Simulation summary

Ni substituting for Al in Cu2Sb-type MnAlGe in P4/nmm (1 in 8) was studied in GGA-PBEsol, where its substitution energy E_sub equals 0.30 eV.
A substitutional Ga impurity at the Cu site in stannite ZnCu2SiTe4 in I-42m (1 in 8) was studied in GAM (remark: doubtful), where its substitution energy E_sub equals 0.85 eV.
Mn substituting for Ge in Hf3Ge2 in P4/mbm (1 in 12) was studied in PET-OMat-S (machine-learned potential), where its substitution energy E_sub equals 1.88 eV.
Within PET-OMat-S (machine-learned potential), a substitutional N impurity at the S site (site 2 of 3) in W3NbS3Se5 in Pm (1 in 6) (remark: doubtful: it includes the strain energy of another functional's geometry) is found to have a substitution energy E_sub of 1.82 eV.
Within optPBE-vdW, Cr substituting for W (site 4 of 4) in W2SSe3 in P3m1 (1 in 12) (remark: doubtful: it includes the strain energy of another functional's geometry) is found to have a substitution energy E_sub of 0.29 eV.
Within optB88-vdW, a substitutional Pt impurity at the Cu site in AlCu2Ti3 in P4/mmm (1 in 8) (remark: doubtful: it includes the strain energy of another functional's geometry) is found to have a substitution energy E_sub of -1.77 eV.
A substitutional Bi impurity at the Ge site (site 2 of 3) in ordered Sn0.5Ge0.5Se in P3m1 (1 in 9) was studied in optB88-vdW (remark: doubtful: it includes the strain energy of another functional's geometry), where its substitution energy E_sub equals 0.47 eV.
Within r²SCAN, a substitutional Zn impurity at the P site in a sheet of AgP2VS6 (1 in 4) (remark: not the ground state; doubtful: the reference from which the result counts may be unsound) is found to have a substitution energy E_sub of 1.37 eV.
Al substituting for Ga (site 4 of 8) in Ga2AsSb in Cm (1 in 24) was studied in HSE (remark: doubtful: the cell isn't fully relaxed), where its substitution energy E_sub equals -0.10 eV.
Within PET-OMat-S (machine-learned potential), a substitutional Hf impurity at the Mn site in Al4Co2Mn in R-3m (1 in 6) is found to have a substitution energy E_sub of 0.62 eV.
Within DFT-LDA, Cd substituting for Ga in MgGa2SiN4 in I-42m (1 in 10) (remark: doubtful: it includes the strain energy of another functional's geometry) is found to have a substitution energy E_sub of 3.89 eV.
Within GGA-PBEsol, a substitutional P impurity at the Te site in Y4C2Te in P21/m (1 in 4) is found to have a substitution energy E_sub of -0.20 eV.
A substitutional Mg impurity at the Ag site in AgScSrTe3 in P21/m (1 in 4) was studied in r²SCAN, where its substitution energy E_sub equals -0.49 eV.
Within r²SCAN+D3(BJ)+SOC, Bi substituting for Se (site 1 of 3) in CdHg4Se3Te2 in C2 (1 in 9) (remark: doubtful: it includes the strain energy of another functional's geometry) is found to have a substitution energy E_sub of 1.43 eV.
A substitutional Pb impurity at the Hf site in Zr2Hf6N in Fm-3m (1 in 24) was studied in HSE (remark: doubtful), where its substitution energy E_sub equals 0.32 eV.
A substitutional Rh impurity at the Ir site in honeycomb IrLi2O3 (1 in 6) was studied in HSE (remark: doubtful: it includes the strain energy of another functional's geometry), where its substitution energy E_sub equals -0.22 eV.